Simulation summary

PBEsol ΔSCF on r²SCAN+rVV10 geometries gives an I atom (bonded to Ti, and to 3 Mo of the surface; one of 2 alike) of intact adsorbed TiI4 on bare Mo(110) surface (coverage 0.89 per nm²) (remark: not checked against measurements; partly dissociated, with a bond stretched by over 18%; at best metastable, as a reacted form is lower) a core-level I 3d5/2 binding-energy shift (relative to I bonded to Ti in gaseous titanium tetraiodide, after adding the adsorbate-free surface's work function) of -1.02 eV.